Computed values

With PET-OMat-S (machine-learned potential), we obtain for Cr2WMoN4 [Cm] (remark: without LO-TO splitting) a top optical phonon of 654 cm-1.
Calculations on a 2D sheet of SnSb2S2Te2 (under an in-plane biaxial strain of +0.5%) with HSE06@PBE yield a calculated band gap of 0.62 eV.
Calculations on NiCoIn [P63/mmc] with PET-OMat-S (machine-learned potential) (remark: without LO-TO splitting) yield a top optical phonon of 250 cm-1.
With r2SCAN meta-GGA, we obtain for KSbO3 [Pnma] (+2.4% biaxial strain in the (100) plane, other dimensions held) a calculated band gap of 0.17 eV.
With DFT (PBEsol), we obtain for indium orthoarsenate (InAsO4) [P3_121, #152] ((0001) in-plane biaxial strain of +2.4%) a mean electron mass of 0.39 m_e.
Calculations on rorisite (CaFCl) with GW (G₀W₀@PBEsol) yield a calculated smallest direct gap of 8.905 eV.
Calculations on HfCa4N4 [P-1, #2] ((100) in-plane biaxial strain of -1%) with r2SCAN meta-GGA yield a calculated band gap of 1.64 eV.
Calculations on CaCdNi5Zn5 [P3m1] with DFT (PBEsol) yield a volume of 14.3 Å³/atom.
Calculations on AlInO3 [R-3c, #167] (at the lattice parameters of YAlO3) with DFT (PBEsol) yield a lowest optical phonon at the zone centre (negative if imaginary) of -126.5 cm⁻¹, a mean electronic relative permittivity of 4.619 and a long-wavelength refractive index (mean over directions) of 2.149.
With SevenNet-l3i5 (machine-learned potential), we obtain for NiTiSi2 [P4/mmm, #123] ((010) in-plane biaxial strain of +1.5%) an energy relative to the unstrained cell of 3.207 meV/atom and a mean in-plane stress, positive in tension of 2.551 GPa.
Calculations on MoVSeTe3 [P3m1, #156] (at the lattice parameters of WMoSeTe3) with r2SCAN meta-GGA yield a net moment of 0.17 μB/atom.
With r2SCAN+rVV10, we obtain for WGa3In3O12 [R3, #146] ((0001) in-plane biaxial strain of -1%) a calculated smallest direct gap of 3.162 eV.